Calculated properties

trigonal Fe₇Ta₃O₁₈ in P312 | r²SCAN, by a search for non-collinear orders | net magnetisation with non-collinear spins allowed: 0.00 μB per formula unit
orthorhombic MnFe₆In₃GaTiO₁₈ in Pnn2 | r²SCAN+U, by a search for non-collinear orders | net magnetisation with non-collinear spins allowed: 3.31 μB per formula unit
CuRu2O6 in Pbcn | r²SCAN+U, by a search for non-collinear orders | net magnetisation with non-collinear spins allowed: 0.00 μB per formula unit
trigonal Li₃MnNb₃O₇ in P3m1 | r²SCAN+U, by a search for non-collinear orders | net magnetisation with non-collinear spins allowed: 0.00 μB per formula unit
hexagonal In₂GaVO₆ in P-6m2 | r²SCAN, by a search for non-collinear orders | net magnetisation with non-collinear spins allowed: 2.00 μB per formula unit
monoclinic iron(II,III) oxide in C2/m | r²SCAN+U, by a search for non-collinear orders | net magnetisation with non-collinear spins allowed: 2.61 μB per formula unit
Mn3Ir9B4 in R3m | r²SCAN, by a search for non-collinear orders | net magnetisation with non-collinear spins allowed: 0.00 μB per formula unit
K8Os3Nb5O24 in I4/mmm | r²SCAN, by a search for non-collinear orders | net magnetisation with non-collinear spins allowed: 1.02 μB per formula unit
cubic Ba₃SrHf₂Re₂O₁₂ in Pn-3m | r²SCAN, by a search for non-collinear orders | net magnetisation with non-collinear spins allowed: 0.00 μB per formula unit
cubic SrCu₃O₄ in Pm-3n | r²SCAN+U, by a search for non-collinear orders | net magnetisation with non-collinear spins allowed: 0.00 μB per formula unit
triclinic Sr₁₁Ru₁₀O₃₃ in P-1 | r²SCAN, by a search for non-collinear orders | net magnetisation with non-collinear spins allowed: 0.00 μB per formula unit
hexagonal FeScO₃ in P6₃/mmc | r²SCAN+U, by a search for non-collinear orders | net magnetisation with non-collinear spins allowed: 0.00 μB per formula unit
MnHfN2 in P3m1 | r²SCAN, by a search for non-collinear orders | net magnetisation with non-collinear spins allowed: 0.00 μB per formula unit
hexagonal Na₃FeSc₂Ir₂O₉ in P-6m2 | r²SCAN, by a search for non-collinear orders | net magnetisation with non-collinear spins allowed: 0.00 μB per formula unit
monoclinic CuCd₃Os₄O₁₃F in Cm | r²SCAN+U, by a search for non-collinear orders | net magnetisation with non-collinear spins allowed: 0.08 μB per formula unit
monoclinic Bi₄Fe₂O₉ in C2 | r²SCAN+rVV10, by a search for non-collinear orders | net magnetisation with non-collinear spins allowed: 0.00 μB per formula unit